* one Cu atom adsorbed on two Rh monolayers grown pseudomorphically on Ir(111): transition-state theory on PBEsol (remark: not checked against measurements; the added element's arrangement is assumed) site-to-site jump frequency per path along the easiest direction at 25 °C 1.9e+10 s⁻¹, site-to-site jump frequency per path along the easiest direction at 100 °C 4.8e+10 s⁻¹
* a single Mo adatom on one layer of pseudomorphic Mo on Ru(0001): transition-state theory on PBEsol with r2SCAN+rVV10's prefactor (remark: not checked against measurements; the added element's arrangement is assumed) site-to-site jump frequency per path along the easiest direction at 25 °C 5.2e+06 s⁻¹, site-to-site jump frequency per path along the easiest direction at 100 °C 7.3e+07 s⁻¹, site-to-site jump frequency per path along the easiest direction at 250 °C 1.5e+09 s⁻¹, site-to-site jump frequency per path along the easiest direction at 400 °C 7.9e+09 s⁻¹
* adsorbed Co monomer on Cu(100) stretched biaxially by 1.5%: transition-state theory on RPBE with r2SCAN+rVV10's prefactor (remark: not checked against measurements) site-to-site jump frequency per path along the easiest direction at 25 °C 220 s⁻¹, site-to-site jump frequency per path along the easiest direction at 100 °C 25000 s⁻¹, site-to-site jump frequency per path along the easiest direction at 250 °C 5.6e+06 s⁻¹, site-to-site jump frequency per path along the easiest direction at 400 °C 1.1e+08 s⁻¹
* single Mo adatom on the Ta(110) surface alloy with 25 at.% Ru in the outermost layer: transition-state theory on r2SCAN+rVV10 (remark: not checked against measurements; a lower route may have been missed; a lower site may have been missed; the added element's arrangement is assumed) site-to-site jump frequency per path along the easiest direction at 25 °C 1.5e-10 s⁻¹, site-to-site jump frequency per path along the easiest direction at 100 °C 5.3e-06 s⁻¹, site-to-site jump frequency per path along the easiest direction at 250 °C 0.79 s⁻¹, site-to-site jump frequency per path along the easiest direction at 400 °C 590 s⁻¹
* single Ru adatom on the W(110) surface alloy with 25 at.% Pt in the outermost layer: transition-state theory on PBEsol with r2SCAN+rVV10's prefactor (remark: not checked against measurements; the added element's arrangement is assumed) site-to-site jump frequency per path along the easiest direction at 25 °C 2e-10 s⁻¹, site-to-site jump frequency per path along the easiest direction at 100 °C 5.1e-06 s⁻¹, site-to-site jump frequency per path along the easiest direction at 250 °C 0.55 s⁻¹, site-to-site jump frequency per path along the easiest direction at 400 °C 330 s⁻¹
* a single Zn adatom on bare TiN(111), ending in Ti: transition-state theory on RPBE with rev-vdW-DF2's prefactor (remark: the same calculation in r2SCAN+rVV10 missed its lab check on barriers; the slab's magnetism may be an artefact; only a scale, as the barrier is under 3 kT) site-to-site jump frequency per path along the easiest direction at 250 °C 1.8e+11 s⁻¹, site-to-site jump frequency per path along the easiest direction at 400 °C 3.1e+11 s⁻¹
* Si on 1L 1T-HfS2 (one adsorbed atom): transition-state theory on PBEsol with r2SCAN+rVV10's prefactor (remark: the same calculation in r2SCAN+rVV10 missed its lab check on barriers) site-to-site jump frequency per path along the easiest direction at 25 °C 930 s⁻¹, site-to-site jump frequency per path along the easiest direction at 100 °C 87000 s⁻¹, site-to-site jump frequency per path along the easiest direction at 250 °C 1.6e+07 s⁻¹, site-to-site jump frequency per path along the easiest direction at 400 °C 2.8e+08 s⁻¹
* single Cu adatom on monolayer MoS2 under 1.5% of biaxial tension: transition-state theory on PBEsol with r2SCAN+rVV10's prefactor (remark: the same calculation in r2SCAN+rVV10 missed its lab check on barriers) site-to-site jump frequency per path along the easiest direction at 25 °C 6.6e+06 s⁻¹, site-to-site jump frequency per path along the easiest direction at 100 °C 9.7e+07 s⁻¹, site-to-site jump frequency per path along the easiest direction at 250 °C 2.1e+09 s⁻¹, site-to-site jump frequency per path along the easiest direction at 400 °C 1.2e+10 s⁻¹